Calculated properties

H-saturated diamond(110), neutral P atom on C's site, cell cross-section 1.07 nm² parallel to the surface by rev-vdW-DF2//r2SCAN+rVV10 (remark: r2SCAN+rVV10 missed its lab check; a carrier lies partly on the slab's underside; its electronic state is in doubt) → segregation energy from the fifth atomic layer to the top atomic layer (negative if favourable) -1.66 eV, segregation energy from the fifth atomic layer to the second atomic layer (negative if favourable) -0.49 eV, segregation energy from the fifth atomic layer to the third atomic layer (negative if favourable) -0.13 eV, segregation energy from the fifth atomic layer to the fourth atomic layer (negative if favourable) -0.03 eV, segregation energy from the fifth atomic layer to the top atomic layer, with that site's H gone to the gas as ½ H2 (negative if favourable) -3.10 eV
clean GaN (112̄0), neutral S atom on N's site, cell cross-section 1.14 nm² parallel to the surface by r2SCAN+rVV10 (remark: this method missed its lab check; may include the trapping of the dopant's carrier) → segregation energy from the fifth atomic layer to the top atomic layer (negative if favourable) -2.62 eV, segregation energy from the fifth atomic layer to the second atomic layer (negative if favourable) -1.13 eV, segregation energy from the fifth atomic layer to the third atomic layer (negative if favourable) -0.53 eV, segregation energy from the fifth atomic layer to the fourth atomic layer (negative if favourable) -0.26 eV